Calculated properties

Ge2SiP3 (space group Cm) | SevenNet-l3i5+D3(BJ) (machine-learned potential) | formation energy from the elements -0.1 eV/atom
BiSb3Se2Te4 (space group Pm) | r²SCAN+D3(BJ) (remark: doubtful: it includes the strain energy of another functional's geometry) | formation energy from the elements -0.2 eV/atom
LuScSiGeO7 (space group P1) | DFT-r2SCAN (remark: doubtful: it includes the strain energy of another functional's geometry) | formation energy from the elements -3.1 eV/atom
magnesium orthotellurate (Mg3TeO6) (space group R-3) | DFT-PBEsol | formation energy from the elements -2.2 eV/atom
Sn3S4Se2 (space group C2/m), 2D sheet, 1 ML | SevenNet-0+D3(BJ) (machine-learned potential) | formation energy from the elements -0.4 eV/atom
Cs2GaBSe6 (space group P21) | SevenNet-0 (machine-learned potential) | formation energy from the elements -0.7 eV/atom
InAlO3 (space group R3m) | DFT-PBE | formation energy from the elements -2.2 eV/atom
CoCuAl2 (space group P4/mmm) | DFT-PBE | formation energy from the elements -0.4 eV/atom
Lu6AlGaO12 (space group R-3) | SevenNet-l3i5 (machine-learned potential) | formation energy from the elements -3.4 eV/atom
Rb2Mg8YLuSb8 (space group C2/m) | DFT-PBEsol | formation energy from the elements -0.5 eV/atom
Mg2Zn3CdO6 (space group Cm) | SevenNet-l3i5 (machine-learned potential) | formation energy from the elements -1.7 eV/atom
BaAgAs (space group P63/mmc) | DFT-PBEsol | formation energy from the elements -0.8 eV/atom
B1 zirconium nitride | DFT-PBE | formation energy from the elements -1.8 eV/atom [measured: formation enthalpy = -365.5 kJ/mol (298 K)]
CaY2Te4 (space group P2/m) | revPBE (remark: doubtful: it includes the strain energy of another functional's geometry) | formation energy from the elements -1.5 eV/atom
zinc aluminum selenide (ZnAl2Se4) (space group Fd-3m) | DFT-PBE | formation energy from the elements -0.8 eV/atom
Mg4I5Br3 (space group Cm), 2D sheet, 1 ML | rSCAN (remark: doubtful: it includes the strain energy of another functional's geometry) | formation energy from the elements -1.5 eV/atom
IrCuGe2 (space group Pnnm) | DFT-PBEsol | formation energy from the elements -0.2 eV/atom
ZrTi3Li4 (space group I4mm) | PW91 | formation energy from the elements 0.1 eV/atom
CaMgF4 (space group Pmmn) | DFT-PBE | formation energy from the elements -3.7 eV/atom
Hf2SnSiO8 (space group Pm) | DFT-PBE (remark: doubtful: it includes the strain energy of another functional's geometry) | formation energy from the elements -2.7 eV/atom
luzonite AlGa3As4 | DFT-PBEsol (remark: doubtful: it includes the strain energy of another functional's geometry) | formation energy from the elements -0.3 eV/atom
InAlPSb (space group P3m1) | DFT-r2SCAN (remark: doubtful: it includes the strain energy of another functional's geometry) | formation energy from the elements -0.3 eV/atom
Mg6As2BiSb (space group Fmm2) | PBEsol+D3(BJ) (remark: doubtful: it includes the strain energy of another functional's geometry) | formation energy from the elements -0.3 eV/atom
MnNi2Cl6 (space group C2/m), 2D sheet, 1 ML | rev-vdW-DF2 | formation energy from the elements -0.8 eV/atom